Simulation summary

* SrSnO3 [Imma]: r²SCAN static dielectric constant 17.0; vs experimental value: SrSnO3 (Pnma): static permittivity 12 (ceramic)
* tetragonal BLi$_{3}$N$_{2}$ [P4$_{2}$/mnm]: r²SCAN static dielectric constant 16.3
* monoclinic Mo$_{2}$O$_{15}$Te$_{2}$W [Cc]: r²SCAN static dielectric constant 30.7
* Zn(SeCN)2 [I-4]: r²SCAN static dielectric constant 4.5
* cubic Be$_{3}$Se$_{4}$Zn [P-43m]: r²SCAN static dielectric constant 8.1
* orthorhombic Li$_{2}$MoO$_{3}$S [Pmn2$_{1}$]: r2SCAN+rVV10 static dielectric constant 6.6
* orthorhombic KMgScTe$_{3}$ [Cmcm]: r²SCAN static dielectric constant 16.1
* orthorhombic Al$_{2}$Lu$_{2}$O$_{7}$Sr [Ima2]: r²SCAN static dielectric constant 9.7
* trigonal Ca$_{4}$Ge$_{3}$O$_{14}$Si$_{2}$ [P321]: r²SCAN static dielectric constant 18.8
* triclinic MoO$_{4}$Zn [P-1]: r²SCAN static dielectric constant 8.5; vs experimental value: static permittivity 8.67 (ceramic, microwave frequency)
* cubic AsAuSr$_{2}$ [Fm-3m]: r²SCAN static dielectric constant 33.3
* monoclinic B$_{2}$O$_{6}$S [C2]: r2SCAN+rVV10 static dielectric constant 11.1
* cubic InSe$_{2}$Tl [Fd-3m]: r2SCAN+rVV10 static dielectric constant 34.3
* monoclinic Cu$_{2}$Li$_{2}$S$_{4}$Zr [C2/m]: r²SCAN static dielectric constant 30.5
* rhombohedral AgScTe$_{2}$ [R-3m]: r2SCAN+rVV10 static dielectric constant 28.2
* tetragonal Li$_{2}$LuO$_{4}$Tl [I-4m2]: r²SCAN static dielectric constant 46.5
* rhombohedral Ba$_{4}$PtSe$_{3}$ [R-3m]: r2SCAN+rVV10 static dielectric constant 13.3
* tetragonal FrLaO$_{2}$ [P4/nmm]: HSE06 static dielectric constant 14.1
* orthorhombic FHfN [Pmmn]: r2SCAN+rVV10 static dielectric constant 24.2
* rhombohedral O$_{2}$SrTl$_{2}$ [R-3m]: r²SCAN static dielectric constant 19.8
* AgVTeO5 [P21/c]: r²SCAN static dielectric constant 14.2
* tetragonal InLi$_{3}$P$_{2}$ [I-42d]: r²SCAN static dielectric constant 13.3
* rhombohedral CsO$_{2}$Sc [R3m]: r²SCAN static dielectric constant 23.9
* trigonal Sb$_{2}$Se$_{2}$Te [P-3m1]: r2SCAN+rVV10 static dielectric constant 169.9